- α-MgNa2Pb, holes in the valence band: r2SCAN with spin–orbit coupling (remark: The undoped crystal's own electrons and holes change the coefficient by 10 μV/K or more up to 10²⁰ per cm³ at 300 K, up to 10²⁰ at 600 K and up to 10²⁰ at 900 K, and the second set's often at heavier doping and lower temperature too. Those values, of which some even have their sign reversed, hang on the overlap, and on giving electrons and holes the same relaxation time. r2SCAN can close a real gap. HSE06 gives these bands no gap) thermopower S with 1e+19 carriers/cm³ at 300 K 1 uV/K, thermopower S with 1e+20 carriers/cm³ at 300 K 4 uV/K
- ZnTiO3 (R-3c), holes: HSE06 with spin–orbit coupling thermopower S with 1e+18 carriers/cm³ at 300 K 660 uV/K, thermopower S with 1e+19 carriers/cm³ at 300 K 462 uV/K, thermopower S with 1e+20 carriers/cm³ at 300 K 269 uV/K, thermopower S with 1e+21 carriers/cm³ at 300 K 116 uV/K
- orthorhombic Bi3Sr2 (Pnna), holes in the valence band: HSE06 with spin–orbit coupling thermopower S with 1e+18 carriers/cm³ at 300 K -7 uV/K, thermopower S with 1e+19 carriers/cm³ at 300 K -7 uV/K, thermopower S with 1e+20 carriers/cm³ at 300 K -7 uV/K, thermopower S with 1e+21 carriers/cm³ at 300 K -2 uV/K
- rhombohedral PbSnTe2 (R3m), holes in the valence band: r2SCAN with spin–orbit coupling (remark: The undoped crystal's own electrons and holes change the coefficient by 10 μV/K or more up to 10¹⁹ per cm³ at 300 K, up to 10²⁰ at 600 K and up to 10²⁰ at 900 K, and the second set's often at heavier doping and lower temperature too. Those values, of which some even have their sign reversed, hang on the gap, and on giving electrons and holes the same relaxation time. r2SCAN usually makes a gap too narrow. HSE06 gives these bands a gap of 0.16 eV) thermopower S with 1e+18 carriers/cm³ at 300 K 2 uV/K
- Be(H2PO2)2 (P41212), electrons: HSE06 with spin–orbit coupling thermopower S with 1e+21 carriers/cm³ at 300 K -105 uV/K
- tetragonal AgCu2S4Sb (I-42m), holes in the valence band: HSE06 with spin–orbit coupling thermopower S with 1e+18 carriers/cm³ at 300 K 461 uV/K, thermopower S with 1e+19 carriers/cm³ at 300 K 278 uV/K, thermopower S with 1e+20 carriers/cm³ at 300 K 148 uV/K, thermopower S with 1e+21 carriers/cm³ at 300 K 59 uV/K
- monoclinic As3Mg2Sr2 (C2/m), electron transport: HSE06 with spin–orbit coupling thermopower S with 1e+21 carriers/cm³ at 300 K 2 uV/K
- rhombohedral ordered Bi2Te1.5S1.5 (R3m), electron transport: HSE06 with spin–orbit coupling thermopower S with 1e+18 carriers/cm³ at 300 K -24 uV/K
- delta-B3BiO6, electron transport: r2SCAN with spin–orbit coupling thermopower S with 1e+18 carriers/cm³ at 300 K -608 uV/K, thermopower S with 1e+19 carriers/cm³ at 300 K -409 uV/K, thermopower S with 1e+20 carriers/cm³ at 300 K -212 uV/K, thermopower S with 1e+21 carriers/cm³ at 300 K -54 uV/K
- orthorhombic Br3CaIn (Cmcm), holes in the valence band: HSE06 with spin–orbit coupling thermopower S with 1e+21 carriers/cm³ at 300 K 57 uV/K
- La2SnO2S3 (Pnma), electrons: HSE06 with spin–orbit coupling thermopower S with 1e+18 carriers/cm³ at 300 K -418 uV/K, thermopower S with 1e+19 carriers/cm³ at 300 K -227 uV/K, thermopower S with 1e+20 carriers/cm³ at 300 K -76 uV/K, thermopower S with 1e+21 carriers/cm³ at 300 K -48 uV/K
- trigonal As4GeSe7 (P-3m1), holes in the valence band: HSE06 with spin–orbit coupling thermopower S with 1e+21 carriers/cm³ at 300 K 41 uV/K
- Sr2ZnS3 (Pnma), holes: HSE06 with spin–orbit coupling thermopower S with 1e+21 carriers/cm³ at 300 K 48 uV/K
- orthorhombic NiScSi3 (Cmmm), holes in the valence band: r2SCAN with spin–orbit coupling (remark: The undoped crystal's own electrons and holes change the coefficient by 10 μV/K or more up to 10²¹ per cm³ at 300 K, up to 10²¹ at 600 K and up to 10²¹ at 900 K, and the second set's often at heavier doping and lower temperature too. Those values hang on the overlap, and on giving electrons and holes the same relaxation time) thermopower S with 1e+18 carriers/cm³ at 300 K 2 uV/K, thermopower S with 1e+19 carriers/cm³ at 300 K 2 uV/K, thermopower S with 1e+20 carriers/cm³ at 300 K 1 uV/K, thermopower S with 1e+21 carriers/cm³ at 300 K 0 uV/K
- orthorhombic BaCl2·H2O (Pnma), electron transport: HSE06 with spin–orbit coupling thermopower S with 1e+18 carriers/cm³ at 300 K -381 uV/K, thermopower S with 1e+19 carriers/cm³ at 300 K -193 uV/K, thermopower S with 1e+20 carriers/cm³ at 300 K -62 uV/K, thermopower S with 1e+21 carriers/cm³ at 300 K -20 uV/K
- rhombohedral BiF6Li (R-3), holes in the valence band: HSE06 with spin–orbit coupling (remark: The holes are so heavy that they may hop rather than move in bands, which the calculation assumes) thermopower S with 1e+18 carriers/cm³ at 300 K 859 uV/K, thermopower S with 1e+19 carriers/cm³ at 300 K 660 uV/K, thermopower S with 1e+20 carriers/cm³ at 300 K 462 uV/K, thermopower S with 1e+21 carriers/cm³ at 300 K 263 uV/K
- Mg2PdO4 (Cmmm), holes: HSE06 with spin–orbit coupling thermopower S with 1e+18 carriers/cm³ at 300 K 594 uV/K, thermopower S with 1e+19 carriers/cm³ at 300 K 396 uV/K, thermopower S with 1e+20 carriers/cm³ at 300 K 208 uV/K, thermopower S with 1e+21 carriers/cm³ at 300 K 83 uV/K
- BiInO4 (P2/c), holes: HSE06 with spin–orbit coupling thermopower S with 1e+18 carriers/cm³ at 300 K 759 uV/K, thermopower S with 1e+19 carriers/cm³ at 300 K 561 uV/K, thermopower S with 1e+20 carriers/cm³ at 300 K 365 uV/K, thermopower S with 1e+21 carriers/cm³ at 300 K 182 uV/K
- monoclinic F5InSr (C2/c), holes in the valence band: HSE06 with spin–orbit coupling thermopower S with 1e+18 carriers/cm³ at 300 K 718 uV/K, thermopower S with 1e+19 carriers/cm³ at 300 K 520 uV/K, thermopower S with 1e+20 carriers/cm³ at 300 K 321 uV/K, thermopower S with 1e+21 carriers/cm³ at 300 K 122 uV/K
- tetragonal O19Sc2Zr8 (P-4m2), holes in the valence band: r2SCAN with spin–orbit coupling (remark: The holes are so heavy that they may hop rather than move in bands, which the calculation assumes) thermopower S with 1e+21 carriers/cm³ at 300 K 92 uV/K
- 4H-Ge (P63/mmc), holes: HSE06 with spin–orbit coupling thermopower S with 1e+18 carriers/cm³ at 300 K 354 uV/K, thermopower S with 1e+19 carriers/cm³ at 300 K 190 uV/K, thermopower S with 1e+20 carriers/cm³ at 300 K 66 uV/K
- monoclinic ClCuSe2 (P21/c), electron transport: r2SCAN with spin–orbit coupling (remark: The undoped crystal's own electrons and holes change the coefficient by 10 μV/K or more up to 10¹⁸ per cm³ at 600 K and up to 10¹⁹ at 900 K, and the second set's often at heavier doping and lower temperature too. Those values hang on the gap, and on giving electrons and holes the same relaxation time. r2SCAN usually makes a gap too narrow) thermopower S with 1e+21 carriers/cm³ at 300 K -41 uV/K
- BiInS2 (C2/c), electrons: r2SCAN with spin–orbit coupling (remark: The undoped crystal's own electrons and holes change the coefficient by 10 μV/K or more up to 10²¹ per cm³ at 300 K, up to 10²¹ at 600 K and up to 10²¹ at 900 K, and the second set's often at heavier doping and lower temperature too. Those values hang on the overlap, and on giving electrons and holes the same relaxation time. r2SCAN can close a real gap. HSE06 gives these bands no gap) thermopower S with 1e+18 carriers/cm³ at 300 K -1 uV/K, thermopower S with 1e+19 carriers/cm³ at 300 K -1 uV/K, thermopower S with 1e+20 carriers/cm³ at 300 K -1 uV/K
- Sr2GeSe2S2 (Ama2), electrons: r2SCAN with spin–orbit coupling thermopower S with 1e+21 carriers/cm³ at 300 K -15 uV/K
- trigonal BaCa2Te3 (P-3m1), holes in the valence band: HSE06 with spin–orbit coupling thermopower S with 1e+21 carriers/cm³ at 300 K 19 uV/K
- hexagonal GaInO7Zn4 (P63/mmc), electron transport: HSE06 with spin–orbit coupling thermopower S with 1e+18 carriers/cm³ at 300 K -316 uV/K, thermopower S with 1e+19 carriers/cm³ at 300 K -137 uV/K, thermopower S with 1e+20 carriers/cm³ at 300 K -37 uV/K
- inverse perovskite OPbYb3, holes in the valence band: HSE06 with spin–orbit coupling thermopower S with 1e+18 carriers/cm³ at 300 K 122 uV/K, thermopower S with 1e+19 carriers/cm³ at 300 K 244 uV/K, thermopower S with 1e+20 carriers/cm³ at 300 K 85 uV/K, thermopower S with 1e+21 carriers/cm³ at 300 K 10 uV/K
- triclinic C4H12CaO10 (P-1), holes in the valence band: r2SCAN with spin–orbit coupling (remark: The holes are so heavy that they may hop rather than move in bands, which the calculation assumes) thermopower S with 1e+21 carriers/cm³ at 300 K 110 uV/K
- tetragonal GeHfTe (P4/nmm), electron transport: r2SCAN with spin–orbit coupling (remark: The undoped crystal's own electrons and holes change the coefficient by 10 μV/K or more up to 10²¹ per cm³ at 300 K, up to 10²¹ at 600 K and up to 10²¹ at 900 K, and the second set's often at heavier doping and lower temperature too. Those values, of which some even have their sign reversed, hang on the overlap, and on giving electrons and holes the same relaxation time. r2SCAN can close a real gap. HSE06 gives these bands no gap) thermopower S with 1e+18 carriers/cm³ at 300 K 1 uV/K, thermopower S with 1e+19 carriers/cm³ at 300 K 1 uV/K, thermopower S with 1e+20 carriers/cm³ at 300 K 1 uV/K
- hexagonal CaGeZn (P-6m2), electron transport: r2SCAN with spin–orbit coupling (remark: The undoped crystal's own electrons and holes change the coefficient by 10 μV/K or more up to 10²¹ per cm³ at 300 K, up to 10²¹ at 600 K and up to 10²¹ at 900 K, and the second set's often at heavier doping and lower temperature too. Those values, of which some even have their sign reversed, hang on the overlap, and on giving electrons and holes the same relaxation time. r2SCAN can close a real gap. HSE06 gives these bands no gap) thermopower S with 1e+21 carriers/cm³ at 300 K -6 uV/K
- 33R-CSi (R3m), electron transport: HSE06 with spin–orbit coupling thermopower S with 1e+18 carriers/cm³ at 300 K -508 uV/K, thermopower S with 1e+19 carriers/cm³ at 300 K -312 uV/K, thermopower S with 1e+20 carriers/cm³ at 300 K -135 uV/K, thermopower S with 1e+21 carriers/cm³ at 300 K -36 uV/K
- rhombohedral F8I2Pb5 (R3m), holes in the valence band: r2SCAN with spin–orbit coupling thermopower S with 1e+18 carriers/cm³ at 300 K 487 uV/K, thermopower S with 1e+19 carriers/cm³ at 300 K 289 uV/K, thermopower S with 1e+20 carriers/cm³ at 300 K 99 uV/K, thermopower S with 1e+21 carriers/cm³ at 300 K 50 uV/K